Calculated properties

tetragonal MoTiPb2O6 [No. 123] / DFT-PBEsol / density of states within about 0.2 eV of the Fermi level: 0.278 states/eV per atom
hcp Ag, (0001) in-plane biaxial strain of -1.5% / AM05 / density of states within about 0.2 eV of the Fermi level: 0.290 states/eV per atom / mean Fermi velocity: 13.29 10⁵ m/s
hexagonal NbVSe4 [No. 187], (0001) in-plane biaxial strain of +1.6% / DFT (LDA) / density of states within about 0.2 eV of the Fermi level: 0.754 states/eV per atom / spin polarisation near the Fermi level: -17.40 % / largest spin moment on one atom: 0.775 μB
trigonal ordered W0.5Mo0.5N [No. 164] / LAK / density of states within about 0.2 eV of the Fermi level: 0.413 states/eV per atom / mean Fermi velocity: 7.714 10⁵ m/s
monoclinic NbW3 [No. 10] / revTPSS / density of states within about 0.2 eV of the Fermi level: 0.370 states/eV per atom / mean Fermi velocity: 7.696 10⁵ m/s
B2 RuAl [Pm-3m], -1% biaxial strain in the (111) plane / DFT-PBE / density of states within about 0.2 eV of the Fermi level: 0.766 states/eV per atom / mean Fermi velocity: 5.706 10⁵ m/s
monoclinic Ni3PtGe2Si2 [No. 6], uniaxial strain ∥ [001]: -4.5% / RPBE / density of states within about 0.2 eV of the Fermi level: 0.288 states/eV per atom
rhombohedral Co3Ru4 [No. 146], at 10 GPa / DFT (LDA) / density of states within about 0.2 eV of the Fermi level: 1.289 states/eV per atom
D023-Ga3Zr / DFT (LDA) / density of states within about 0.2 eV of the Fermi level: 0.243 states/eV per atom
InScMn2O6 [P-3m1], -3.6% biaxial strain in the (0001) plane, other dimensions held / DFT-PBEsol / density of states within about 0.2 eV of the Fermi level: 0.147 states/eV per atom / spin polarisation near the Fermi level: -34.51 % / largest spin moment on one atom: 3.192 μB / energy relative to the unstrained cell: 43.73 meV/atom / mean in-plane stress, positive in tension: -18.07 GPa
monoclinic Mg [No. 12] / DFT (LDA) (remark: doubtful) / density of states within about 0.2 eV of the Fermi level: 0.451 states/eV per atom / mean Fermi velocity: 9.101 10⁵ m/s
Cu [Fm-3m] / PBE+rVV10L / density of states within about 0.2 eV of the Fermi level: 0.302 states/eV per atom / mean Fermi velocity: 10.90 10⁵ m/s / shear modulus (Hill average): 53.42 GPa / Young's modulus (Hill average): 143.0 GPa / elastic constant C11: 183.7 GPa / elastic constant C12: 129.2 GPa; vs expt.: shear modulus = 48 GPa (bulk), Young's modulus = 125 GPa (fcc), C11 = 168.3 GPa (single crystal, 298 K), C12 = 121.4 GPa (fcc)